Co3Si2 (P-6m2) by LDA -> DOS near EF (about ±0.2 eV) 1.021 states/eV per atom, degree of spin polarisation around EF -19.67 %, highest spin moment of any atom 0.352 μB
L10 AuAg (P4/mmm) by PW91 -> DOS near EF (about ±0.2 eV) 0.295 states/eV per atom, average vF 12.25 10⁵ m/s
(111) CoAl3 surface (Pm-3m), 8.7 Å slab by PBEsol -> DOS near EF (about ±0.2 eV) 0.555 states/eV per atom
(0001) ScAu3 surface (P6_3/mmc), 12.0 Å slab by PBEsol (remark: doubtful) -> DOS near EF (about ±0.2 eV) 0.661 states/eV per atom
(100) Y2AlSi2 surface (Immm), 4.1 Å slab by r2SCAN (remark: doubtful) -> DOS near EF (about ±0.2 eV) 0.394 states/eV per atom
(110) NiSi surface (Pmmn), 8.9 Å slab by rSCAN -> DOS near EF (about ±0.2 eV) 0.244 states/eV per atom
CoNiSi2 (Pmm2) by PBEsol -> DOS near EF (about ±0.2 eV) 0.398 states/eV per atom, average vF 3.728 10⁵ m/s, degree of spin polarisation around EF -22.13 %, highest spin moment of any atom 0.282 μB
(101) ZnZr2 surface (I4/mmm), 15.8 Å slab by PBE -> DOS near EF (about ±0.2 eV) 1.089 states/eV per atom
HfVSe4 (P2/m), two-dimensional (2D) nanosheet, 1 monolayer by r²SCAN+rVV10 -> DOS near EF (about ±0.2 eV) 0.291 states/eV per atom, degree of spin polarisation around EF 66.24 %, highest spin moment of any atom 1.459 μB
MnNiSe2 (R3m), two-dimensional (2D) nanosheet, 4 layers thick by rev-vdW-DF2 -> DOS near EF (about ±0.2 eV) 0.525 states/eV per atom, degree of spin polarisation around EF 47.15 %, highest spin moment of any atom 3.185 μB
(11-20) Nb2C surface (P-3m1), 4.7 Å slab by PBEsol -> DOS near EF (about ±0.2 eV) 0.831 states/eV per atom
hexagonal NbSi2 by PBE -> DOS near EF (about ±0.2 eV) 0.387 states/eV per atom
(110) B2 YCu surface, 14.5 Å slab by r2SCAN -> DOS near EF (about ±0.2 eV) 0.731 states/eV per atom
IrPtGe2 (Pmn2_1) by PBE -> DOS near EF (about ±0.2 eV) 0.142 states/eV per atom
GaAlNAs (P3m1) by PBEsol -> DOS near EF (about ±0.2 eV) 0.146 states/eV per atom, average vF 4.366 10⁵ m/s
RuO2 (P42/mnm), (100) surface, 11.2 Å film by PBE -> DOS near EF (about ±0.2 eV) 0.623 states/eV per atom
Cu, (001) thin film, with a thickness of about 7 Å by PBE -> DOS near EF (about ±0.2 eV) 0.322 states/eV per atom
InGaPSb (R3m) by PBE+D3 -> DOS near EF (about ±0.2 eV) 0.147 states/eV per atom
AuCu3-type LuGa3 by WC -> DOS near EF (about ±0.2 eV) 0.384 states/eV per atom, average vF 7.974 10⁵ m/s
hcp Sc (P63/mmc) by PBE -> DOS near EF (about ±0.2 eV) 1.907 states/eV per atom, average vF 2.477 10⁵ m/s
RhCuAl2 (P4/mmm), (110) surface, 6.3 Å film by LDA -> DOS near EF (about ±0.2 eV) 0.434 states/eV per atom
(100) Cu2As surface (P4/nmm), 5.6 Å slab by r²SCAN+rVV10 -> DOS near EF (about ±0.2 eV) 0.505 states/eV per atom
(001) CrB surface (Cmcm), 7.3 Å slab by WC (remark: doubtful) -> DOS near EF (about ±0.2 eV) 1.007 states/eV per atom
(010) Ta2GeTe surface (Imm2), 3.6 Å slab by PBE -> DOS near EF (about ±0.2 eV) 1.017 states/eV per atom
HfTe2 (P-3m1), two-dimensional (2D) nanosheet, 5 layers thick by LDA -> DOS near EF (about ±0.2 eV) 0.299 states/eV per atom
(010) HfZrSi2 surface (P2_1/m), 3.8 Å slab by PW91 -> DOS near EF (about ±0.2 eV) 0.630 states/eV per atom
TiSnSSe3 (Pm) by rev-vdW-DF2 -> DOS near EF (about ±0.2 eV) 0.291 states/eV per atom
NbSe2 (P6_3/mmc), two-dimensional (2D) nanosheet, 4 layers thick by LDA -> DOS near EF (about ±0.2 eV) 0.875 states/eV per atom
NbC (P63/mmc), (0001) surface, 6.7 Å film by revPBE -> DOS near EF (about ±0.2 eV) 0.319 states/eV per atom
(010) PdAuSn8 surface (C222), 17.3 Å slab by vdW-DF-cx (remark: doubtful) -> DOS near EF (about ±0.2 eV) 0.446 states/eV per atom
(110) NiIr surface (P4/mmm), 11.3 Å slab by PBE -> DOS near EF (about ±0.2 eV) 1.586 states/eV per atom
(010) PdPTe surface (Cm), 9.1 Å slab by LDA -> DOS near EF (about ±0.2 eV) 0.446 states/eV per atom